Ca$_2$La$_2$CuAgP$_4$ in Cm, #8 was studied in HSE12, where its calculated band gap equals 1.1 eV. Ni2In-type Mg$_2$Si was studied in HSE06, where its calculated band gap equals 0.0 eV. Experiment gives Mg2Si (antifluorite, Fm-3m) a band gap of 0.77 eV (0 K). Within r²SCAN+D3(BJ), TeSe$_2$ in C2, #5 (under 4 GPa pressure) is found to have a volume of 25 Å³/atom. Within HSE06, ZrTiHf2O8 in Immm is found to have a calculated smallest direct gap of 4.296 eV. Within PET-MAD-S 1.6 (machine-learned potential), Al5AgSe8 in F-43m is found to have a bulk modulus of 73 GPa. Within r²SCAN, anatase-type SnO$_2$ is found to have a highest zone-centre vibration of the computed cell of 753.0 cm⁻¹. Within MACE-MPA-0 (machine-learned potential), Sr4MgO5 in I4/mmm is found to have a volume of 16 Å³/atom. Within HISS, MnFe$_2$Pt in R-3m, #166 (lattice parameters set to MnFe$_2$Ni values) is found to have a density of states within about 0.2 eV of the Fermi level of 0.331 states/eV per atom, a spin polarisation near the Fermi level of -30.51 % and a largest spin moment on one atom of 4.124 μB. Within PET-MAD-S 1.6 (machine-learned potential), InAl2As3 in Imm2 (-1.2% biaxial strain in the (001) plane) is found to have an energy relative to the unstrained cell of 2.103 meV/atom and a mean in-plane stress, positive in tension of -1.151 GPa. Within HLE17, La$_2$FeAlO$_6$ in I4/m, #87 ((001) biaxial strain, ε = +1.5%) (remark: not the ground state) is found to have a calculated band gap of 1.4 eV. Within HSE06, ordered InBr$_{0.25}$Cl$_{0.75}$ in Cm, #8 is found to have a calculated band gap of 2.0 eV. Within PBEsol, CdGa$_4$Sb$_4$S in R3m, #160 is found to have an energy of formation of -0.2 eV/atom.